Simulation summary

Crystal  Symmetry  Case  Method  Ionization potential [eV]
Y₂CI₂  R3̄m, #166  two-dimensional crystal, 1L  HSE06+D3  5.62
calcium oxide (CaO)  P6₃/mmc, #194  (112̄0) face, 9.9 Å thick  PBEsol  3.90
RhAlCl6  -  Co substituting for Rh in a sheet, 1 in 4  r²SCAN+rVV10  7.27
HfIn₂Cl₂Br₄ (001) surface  C2/m, #12  11.9 Å thick  HISS+SOC  7.28
In₅P₄Sb (010) surface  Imm2, #44  10.6 Å thick  HSE06  4.97
BiHgBaNa (110) surface  F4̄3m, #216  5.7 Å thick  HISS+SOC  3.22
cadmium stannate (Cd₂SnO₄)  C2/m, #12  (100) face, 10.0 Å thick  r2SCAN  6.37
Ga₂In₃P₂Sb₃ (112̄0) surface  R3m, #160  8.6 Å thick  PBEsol  4.80
Cd₃Mg₂S₄Se (112̄0) surface  R3m, #160  4.1 Å thick  r2SCAN  6.23
TiRbSe₂  -  (001) surface slab, ca. 8 Å thick, in the ordered crystal's own setting, outermost Se sites occupied by Te  r2SCAN  4.68
AuRb₂Cl (101̄0) surface  R3̄m, #166  8.1 Å thick  r²SCAN+D3(BJ)  3.14
rubidium iodate (RbIO₃)  Pmn2₁, #31  (100) face, 12.6 Å thick  HSE06  6.73
VCa₃N₃ (001) surface  Cmcm, #63  5.0 Å thick  HISS  3.44
HgK₂Cs₂Sb₂ (112̄0) surface  R3̄m, #166  9.1 Å thick  r2SCAN  2.87
CaHI  -  Sr substituting for Ca in a sheet, 12.5% Sr  SCAN  6.83
SnPdSe₄  -  two-dimensional crystal  PBEsol  5.58
CaTaNO2  I4/mcm  (100) surface, 10.9 Å film  WC  4.81
GaInS₂ (001) surface  C2/c, #15  11.9 Å thick  LDA  5.09
In2SnBr2I2  C2/m  (010) surface, 10.8 Å film  r2SCAN  5.14
V₂CuF₁₂  -  two-dimensional crystal  HSE06  10.60
Al₂In₂NP₃ (112̄0) surface  P3m1, #156  3.8 Å thick  HSE06  6.19
GaAl3P2As2  P3m1  (11-20) surface, 9.8 Å film  TASK  5.75
Sr3Bi2  P-3m1  (11-20) surface, 14.1 Å film  r2SCAN  3.37
In4GaAs5  I-4  (100) surface, 14.2 Å film  r2SCAN  4.80